Simulation summary

Compound, Symmetry, System, Method, Remark, Result
Ti₂NbMoS₈, #12, -, PBEsol, -, "near-Fermi-level density of states (DOS, window half-width ≈ 0.4 eV) 0.477 states/eV per atom"
Mo₇CrN₈, #156, (0001) plane strained biaxially by +1.2%, PBEsol, "doubtful: the average over energy may be far from the value at the Fermi level itself, and can even change the other way", "near-Fermi-level density of states (DOS, window half-width ≈ 0.4 eV) 0.429 states/eV per atom"
Hf₂Zr₄CN₅, #156, -, PBEsol, -, "near-Fermi-level density of states (DOS, window half-width ≈ 0.4 eV) 0.289 states/eV per atom"
InGaSbBi, #160, -, PBE, -, "near-Fermi-level density of states (DOS, window half-width ≈ 0.4 eV) 0.117 states/eV per atom"
Ta4WVC6, P3m1, -1.2% biaxial strain in the (0001) plane, PBEsol, -, "near-Fermi-level density of states (DOS, window half-width ≈ 0.4 eV) 0.377 states/eV per atom"
MgMn₄S₆, #148, -, PBE, -, "near-Fermi-level density of states (DOS, window half-width ≈ 0.4 eV) 0.523 states/eV per atom; spin polarization near the Fermi level -3.93 %; largest on-site spin moment 3.208 Bohr magnetons"
HfTi₂N₃, #12, (001) plane strained biaxially by +1.5%, PBEsol, -, "near-Fermi-level density of states (DOS, window half-width ≈ 0.4 eV) 0.392 states/eV per atom; strain-induced change in total energy 7.538 meV/atom; average in-plane stress (tensile positive) 8.014 GPa"
Ge₃NbO₈, #115, cell parameters taken from Hf₃NbO₈, SCAN, -, "near-Fermi-level density of states (DOS, window half-width ≈ 0.4 eV) 0.142 states/eV per atom"
NbWSn₂S₈, #8, +3% axial strain in the [100] direction, PBE+D3(BJ), -, "near-Fermi-level density of states (DOS, window half-width ≈ 0.4 eV) 0.362 states/eV per atom; strain-induced change in total energy 1.045 meV/atom; applied uniaxial stress (σ > 0 for tension) 0.685 GPa"
ReSO₆, #139, external pressure of 7.5 GPa, PBE, -, "near-Fermi-level density of states (DOS, window half-width ≈ 0.4 eV) 0.273 states/eV per atom"
ordered NiGe₀.₃₇₅Si₀.₆₂₅, #6, (001) plane strained biaxially by -2.25%, r2SCAN, -, "near-Fermi-level density of states (DOS, window half-width ≈ 0.4 eV) 0.297 states/eV per atom; average in-plane stress (tensile positive) -6.920 GPa"
CoNi2GeSi2, Pm, -, LAK, -, "near-Fermi-level density of states (DOS, window half-width ≈ 0.4 eV) 0.256 states/eV per atom"